Formula  Symmetry  System  Method  Remark  Result
Cl-modified Cu(110) (1.4 Cl nm⁻² added to the bare surface)  -  recoil ejection of Cl from the surface, momentum imparted along the outward normal to the topmost atom, Cl, held to the surface by 2 Cl-Cu bonds, 0.72 nm² surface cell at 0 K  r2SCAN molecular dynamics  not checked against measurements; the fragment may still share charge with the slab where its flight was stopped  estimated outward kinetic energy of the ejected Cl atom after a recoil of 4.014 eV 0.12 eV
gas-phase dissociation Ni(dmap)⁺ → Ni⁺ + dmap  -  dmap: 1-dimethylamino-2-propoxo  ωB97M-V//ωB97X-D3(BJ)  not checked against measurements; the double hybrid and the other functionals disagree  dissociation energy (T = 0 K) 4.82 eV
baddeleyite-type hafnium(IV) oxide  -  (La_Hf + Va_O) complex, at the O site with 3 Hf neighbors (average distance 2.08 Å), spin moment 0 μB in the -1 charge state and 1 μB in the -2 charge state  r2SCAN  one charge would lose its carrier to a band; this method missed its lab check  transition level ε(-1/-2) measured from the VBM 4.64 eV; transition level ε(-1/-2) measured down from the CBM -0.05 eV
amorphous In-Zn oxide (In:Zn = 1:5)  -  O atom (bonded to 1 In and 3 Zn; 2.73 Å from the defect) at interstitial H (charge -1; as a hydroxyl; nearest metals Zn at 2.4 Å, Zn at 2.5 Å, Zn at 2.5 Å, Zn at 2.6 Å and Zn at 2.7 Å)  LAK on r2SCAN geometries  such values missed their lab check; a learned potential made the glass; metals trap two of the electrons, and in HSE06 such forms are almost never as stable as charge +1; includes a lasting rearrangement of the glass  ¹⁷O C_Q -1.29 MHz
InGaZnO4 in a low-density amorphous state at 5.24 g/cm³  -  O atom (bonded to 1 In, 1 Ga and 2 Zn at 1.90 to 2.15 Å), pristine structure from quench run 3  r2SCAN  such values missed their lab check; a learned potential made the glass  ¹⁷O C_Q 1.56 MHz; quadrupolar asymmetry parameter ηQ 0.78
HNEtMe adsorbed on Ir(111), with a quarter layer of O in fcc hollows (2×2)  -  coverage 0.98 × 10¹⁴ cm⁻², molecular state  r2SCAN+rVV10  not checked against measurements  E_slab+ads − E_slab − E_ads,free -1.83 eV
dissociation of adsorbed cyclo[C(CH2CH3)(O)CHCHCHCH] into adsorbed EtCp and adsorbed O on the Mo(110) surface  -  -  optB88-vdW//rev-vdW-DF2  not checked against measurements  energy change of the surface reaction, each species adsorbed on its own -1.56 eV
monoclinic zirconium(IV) oxide  No. 14  (Si_Zr + F_i) complex, charge -1, atom: O with 1 Si at 1.60 Å and 2 Zr at 2.14 to 2.23 Å, 1.6 Å from the defect  r2SCAN ΔSCF  such values missed their lab check  O 1s binding energy shift with respect to the corresponding site in the pristine bulk 1.36 eV; O 1s BE shift referenced to the mean over O sites in the pristine host 1.13 eV; initial-state term of ΔEB(O 1s) (defective minus perfect crystal, same site) 0.62 eV; screening contribution to the O 1s binding-energy shift with respect to the corresponding site in the pristine crystal 0.74 eV
Ru(Me-amd)(CO) adsorbed on Ru(0001) precovered with 9.8 O per nm²  -  1.02 nm² cell, Me-amd: N,N'-dimethylacetamidinate  optB88-vdW//rev-vdW-DF2  the same calculation in rev-vdW-DF2 missed its lab check on clean surfaces  formation energy relative to Ru(s), CH4(g), NH3(g), H2O(g) and H2(g) 5.61 eV
P42/nmc-phase Hf0.5Zr0.5O2 whose cation sites are 12.5% Ga and whose O sites are 3.12% vacant, the vacancies compensating the dopant  -  in-plane lattice fixed to the polar phase's (001) plane at +2% biaxial strain, most stable orientation of this phase, one Hf14Zr14Ga4O62 special quasirandom structure  LDA  not checked against measurements; the tetragonal cell is distorted, and is tetragonal only on average  mean optical dielectric constant 5.11
reaction SbHCl(g) + e⁻ → SbH⁺(g) + Cl(g) + 2e⁻  -  -  CCSD(T)//ωB97X-D3(BJ)  not checked against measurements  thermochemical threshold at 0 K 11.68 eV
dissociation of adsorbed Al(Me-amd)(CH3)2 into adsorbed Al(CH3)2 and adsorbed Me-amd on the Al/Ni-terminated (110) surface of NiAl  -  Me-amd: N,N'-dimethylacetamidinate  RPBE//rev-vdW-DF2  -  transition-state level on the energy profile, with the gas-phase reactant as zero 0.71 eV